DFT results

r²SCAN run on Ir4Cu2Ga9 (space group P31m), (21-31) surface finished: surface energy = 1.3 J/m²
r²SCAN run on Nb8NaC6As4 (space group Pm) finished: average volume per atom = 15 Å^3/atom